First-principles data

Compound & Space group & Method & Electron effective mass m$_n$* (density of states) [m_e] & Effective DOS N$_c$ (T = 300 K) [cm⁻³] & Spacing of the two lowest CBs [eV] & Effective hole mass [m_e] & m$_h$* (DOS) [m_e] & Effective density of states for holes at T = 300 K [cm⁻³] \\
\hline
BiPm$_3$Cs$_4$S$_8$ & R$\bar{3}$m, #166 & r2SCAN+rVV10 & 0.92 & 2.2e+19 & 0.00 & 1.3 & 5.0 & 2.8e+20 \\
Be$_2$SrK$_2$Cl$_8$ & R$\bar{3}$m, #166 & r2SCAN meta-GGA & 0.55 & 1e+19 & 1.05 & 4.2 & 6.3 & 4e+20 \\